First-principles data

| formula | symmetry | theory | E_f [eV/atom] |
|---|---|---|---|
| La3OsI3 | P21/m | r2SCAN+rVV10 | -1.2 |